Computed values

According to DFT-r2SCAN, an O atom (bonded to 1 In and 3 Zn; 2.56 Å from the defect) at interstitial H (charge -1; as H on metal; nearest metals Zn at 1.8 Å, In at 1.9 Å, Zn at 2.0 Å, Zn at 3.0 Å and In at 3.1 Å) in amorphous InZnO_x (In/Zn = 1/1) (remark: not checked against measurements; a learned potential made the glass; it may ionize in a larger cell; usually not the lowest form at this charge; without the cell's charged background, about 0.2 eV higher per unit of positive charge; with the core hole its sign may differ) has an initial-state chemical shift of the O 1s binding energy from its mean in the defect-free film of -0.17 eV and an initial-state O 1s core-level binding energy shift relative to the same atom in the defect-free structure of -0.34 eV.

At the DFT-r2SCAN level, an O atom (bonded to 1 In and 2 Ga; 3.97 Å from the defect) at an O vacancy holding two H (charge 0; as two H on metals; the missing O was bonded to 1 In, 1 Ga and 1 Zn; nearest metals Zn at 2.6 Å, In at 2.6 Å, Ga at 2.7 Å, Zn at 2.9 Å and Zn at 3.2 Å) in low-density amorphous InGaZnO4 (5.53 g/cm³) (remark: not checked against measurements; a learned potential made the glass; with the core hole its sign may differ) shows an initial-state chemical shift of the O 1s binding energy from its mean in the defect-free film of 0.35 eV and an initial-state O 1s core-level binding energy shift relative to the same atom in the defect-free structure of 0.16 eV.

According to DFT-r2SCAN, an O atom (bonded to 1 In, 1 Ga and 1 Zn; 2.80 Å from the defect) at an O vacancy holding two H (charge +2; as one H on metal and a hydroxyl; the missing O was bonded to 2 In and 2 Zn; nearest metals Zn at 1.8 Å, In at 2.1 Å, In at 2.4 Å, Zn at 3.0 Å and Ga at 3.4 Å) in a-In–Ga–Zn–O with cation ratio In:Ga:Zn = 1:1:2 (remark: not checked against measurements; a learned potential made the glass; without the cell's charged background, about 0.2 eV higher per unit of positive charge; with the core hole its sign may differ) has an initial-state chemical shift of the O 1s binding energy from its mean in the defect-free film of 0.66 eV and an initial-state O 1s core-level binding energy shift relative to the same atom in the defect-free structure of 0.30 eV.

According to DFT-r2SCAN, an O atom (bonded to 1 In, 1 Ga and 2 Zn; 3.13 Å from the defect) at an O vacancy holding one H (charge -1; as H on metal; the missing O was bonded to 2 In and 2 Zn; nearest metals Zn at 1.5 Å, In at 2.1 Å, In at 2.2 Å, Zn at 2.4 Å and In at 3.4 Å) in a-In–Ga–Zn–O with cation ratio In:Ga:Zn = 2:1:1 (remark: not checked against measurements; a learned potential made the glass; it may ionize in a larger cell; metals trap two of the electrons, and in HSE06 such forms are almost never as stable as charge +1; without the cell's charged background, about 0.2 eV higher per unit of positive charge; with the core hole its sign may differ) has an initial-state chemical shift of the O 1s binding energy from its mean in the defect-free film of 0.16 eV and an initial-state O 1s core-level binding energy shift relative to the same atom in the defect-free structure of 0.34 eV.

According to DFT-r2SCAN, an O atom (bonded to 2 Ga and 1 Zn; 3.26 Å from the defect) at interstitial H (charge -1; as a hydroxyl; nearest metals Zn at 2.4 Å, Zn at 2.5 Å, Zn at 2.6 Å, Zn at 2.8 Å and Ga at 2.8 Å) in amorphous GaZnO_x (Ga/Zn = 2/1) (remark: not checked against measurements; a learned potential made the glass; metals trap two of the electrons, and in HSE06 such forms are almost never as stable as charge +1; includes a lasting rearrangement of the glass; without the cell's charged background, about 0.2 eV higher per unit of positive charge; with the core hole its sign may differ) has an initial-state chemical shift of the O 1s binding energy from its mean in the defect-free film of 0.27 eV and an initial-state O 1s core-level binding energy shift relative to the same atom in the defect-free structure of 0.08 eV.

According to DFT-r2SCAN, an O atom (bonded to 3 In and 1 Zn; 3.40 Å from the defect) at an O vacancy holding one H (charge -1; as H on metal; the missing O was bonded to 2 In and 1 Ga; nearest metals In at 1.7 Å, In at 1.8 Å, In at 2.1 Å, In at 3.0 Å and In at 3.6 Å) in a-In–Ga–Zn–O with cation ratio In:Ga:Zn = 4:1:1 (remark: not checked against measurements; a learned potential made the glass; it may ionize in a larger cell; metals trap two of the electrons, and in HSE06 such forms are almost never as stable as charge +1; without the cell's charged background, about 0.2 eV higher per unit of positive charge; with the core hole its sign may differ) has an initial-state chemical shift of the O 1s binding energy from its mean in the defect-free film of 0.16 eV and an initial-state O 1s core-level binding energy shift relative to the same atom in the defect-free structure of -0.08 eV.

According to DFT-r2SCAN, an O atom (bonded to 1 In, 1 Ga and 1 Zn; 3.56 Å from the defect) at interstitial H (charge +1; as a hydroxyl; nearest metals In at 2.6 Å, In at 2.7 Å, In at 2.7 Å, Zn at 2.9 Å and Ga at 3.0 Å) in a-In–Ga–Zn–O with cation ratio In:Ga:Zn = 3:1:2 (remark: not checked against measurements; a learned potential made the glass; the structure isn't a minimum in HSE06; without the cell's charged background, about 0.2 eV higher per unit of positive charge; with the core hole its sign may differ) has an initial-state chemical shift of the O 1s binding energy from its mean in the defect-free film of 0.20 eV and an initial-state O 1s core-level binding energy shift relative to the same atom in the defect-free structure of 0.00 eV.

According to DFT-r2SCAN, an O atom (neighbours Ga at 1.89 Å (which has 4 O), Ga at 1.89 Å (4 O), Ga at 1.98 Å (5 O)) in a-In–Ga–Zn–O with cation ratio In:Ga:Zn = 1:2:1 (defect-free, quenched sample 3) (remark: not checked against measurements; a learned potential made the glass) has an initial-state chemical shift of the O 1s binding energy from its mean in the defect-free film of 0.33 eV.

At the DFT-r2SCAN level, an O atom (bonded to 1 In and 2 Ga; 3.52 Å from the defect) at an O vacancy holding two H (charge +2; as one H on metal and a hydroxyl; the missing O was bonded to 1 In and 2 Ga; nearest metals Ga at 2.0 Å, In at 2.0 Å, Ga at 2.5 Å, Zn at 3.5 Å and Ga at 3.5 Å) in a-In–Ga–Zn–O with cation ratio In:Ga:Zn = 2:3:1 (remark: not checked against measurements; a learned potential made the glass; without the cell's charged background, about 0.2 eV higher per unit of positive charge; with the core hole its sign may differ) shows an initial-state chemical shift of the O 1s binding energy from its mean in the defect-free film of -0.04 eV and an initial-state O 1s core-level binding energy shift relative to the same atom in the defect-free structure of 0.13 eV.

According to DFT-r2SCAN, an O atom (bonded to 1 In and 3 Zn; 3.57 Å from the defect) at interstitial H (charge -1; as a hydroxyl; nearest metals Zn at 2.3 Å, Zn at 2.4 Å, Zn at 2.5 Å, Zn at 2.7 Å and Zn at 2.9 Å) in amorphous InZnO_x (In/Zn = 1/3) (remark: not checked against measurements; a learned potential made the glass; it may ionize in a larger cell; metals trap two of the electrons, and in HSE06 such forms are almost never as stable as charge +1; includes a lasting rearrangement of the glass; without the cell's charged background, about 0.2 eV higher per unit of positive charge; with the core hole its sign may differ) has an initial-state chemical shift of the O 1s binding energy from its mean in the defect-free film of 0.04 eV and an initial-state O 1s core-level binding energy shift relative to the same atom in the defect-free structure of 0.47 eV.

According to DFT-r2SCAN, an O atom (bonded to 2 In and 1 Zn; 3.54 Å from the defect) at an O vacancy (charge +2; the missing O was bonded to 2 In, 1 Ga and 1 Zn; nearest metals Ga at 2.1 Å, In at 2.4 Å, In at 2.5 Å, Zn at 2.7 Å and In at 3.0 Å) in amorphous In-Ga-Zn oxide (In:Ga:Zn = 4:2:3) (remark: not checked against measurements; a learned potential made the glass; without the cell's charged background, about 0.2 eV higher per unit of positive charge; with the core hole its sign may differ) has an initial-state chemical shift of the O 1s binding energy from its mean in the defect-free film of 0.14 eV and an initial-state O 1s core-level binding energy shift relative to the same atom in the defect-free structure of 0.23 eV.

According to DFT-r2SCAN, an O atom (bonded to 3 In and 1 Zn; 2.78 Å from the defect) at an O vacancy holding one H (charge +1; as H on metal; the missing O was bonded to 3 In and 1 Zn; nearest metals In at 2.0 Å, In at 2.4 Å, In at 2.5 Å, Zn at 2.9 Å and In at 3.4 Å) in a-In–Ga–Zn–O with cation ratio In:Ga:Zn = 5:1:3 (remark: not checked against measurements; a learned potential made the glass; the structure isn't a minimum in HSE06; without the cell's charged background, about 0.2 eV higher per unit of positive charge; with the core hole its sign may differ) has an initial-state chemical shift of the O 1s binding energy from its mean in the defect-free film of -0.03 eV and an initial-state O 1s core-level binding energy shift relative to the same atom in the defect-free structure of 0.08 eV.